First-principles data

AlGa2As3 (I-4m2, #119) | r2SCAN | mean atomic volume: 22.8 A^3/atom
NbTlNa2O4 (I-42m, #121), under biaxial strain of -1% in the (001) plane | PBEsol (remark: without LO-TO splitting) | highest-frequency Γ mode without LO–TO splitting: 796 cm^-1
In5As4Sb (I-4m2), +1.6% uniaxial strain along [001] | SOGGA (remark: without LO-TO splitting) | highest-frequency Γ mode without LO–TO splitting: 219 cm^-1
V2NbHfC4 (P2/m, #10), cell parameters taken from HfNbTi2C4 | v2-sregTM | theoretical band gap: 0.00 eV
PdNb2 (Fmmm, #69), under biaxial strain of +0.5% in the (100) plane | r2SCAN | mean atomic volume: 16.8 A^3/atom
Cu2MgGeTe3Se (Cm, #8) | PBEsol | mean atomic volume: 26.4 A^3/atom
AlNi6Nb (P-6m2, #187) | HSE06 | DOS within ~0.2 eV of EF: 0.205 states/eV per atom
Zn3CdS3Te (P3m1, #156), uniaxially strained by -1.5% along [1-100] | HSE06 | lowest zone-centre optic mode frequency (negative when imaginary): 39.94 cm^-1
IrCsSe2 (P-3m1, #164) | r2SCAN | hole effective mass mh* harmonically averaged over directions: 0.878 m₀
AgRh2V (Ama2, #40) | PBEsol | lowest zone-centre optic mode frequency (negative when imaginary): 29.50 cm^-1
MgS (P4_2/mnm, #136), at 2 GPa | mBEEF | theoretical band gap: 4.77 eV
La2Te2S (R-3m) | r2SCAN+D3(BJ) | theoretical direct gap Eg,dir: 1.487 eV